DFT results

Task: estimate the LAK with a full core hole on r2SCAN geometries result for an O atom (neighbours Zn at 2.14 Å (which has 4 O), In at 2.28 Å (6 O), In at 2.30 Å (6 O), In at 2.33 Å (6 O), In at 2.42 Å (6 O)) in amorphous InGaZnO4 generated with a cooling rate of 3 K/ps (defect-free, quenched sample 4, 1 eV broadening, energy scale calibrated to ZnO's measured peak) (remark: not checked against measurements; a learned potential made the glass).
Answer: O K-edge peak absorption cross section (single peak) 1.45 Mb